Computed values

bare W(110) versus amorphous Si3N4 with 4.3 NH2 and 4.3 NH per nm², initial uptake of (diisopropylamino)silane after the inhibitor aniline (100 Pa; a layer with a one-molecule gap in each cell wherever it stays), precursor at 10 Pa / transition-state theory on rev-vdW-DF2//r2SCAN+rVV10 (no better than guessing on published processes) (remark: this method missed its lab check on sticking probabilities; first steps on ideal surfaces, not a film's selectivity; one patch of a glass that a learned potential made; the slab has a lower form; this approach missed its lab check on selectivity; uptake on Si3N4 may be too low; uptake on W(110) may be too high) / log10[uptake rate on W(110) / uptake rate on Si3N4] at 150 °C: 13.3 / log10[uptake rate on W(110) / uptake rate on Si3N4] at 250 °C: 12.0 / log10[uptake rate on W(110) / uptake rate on Si3N4] at 350 °C: 11.1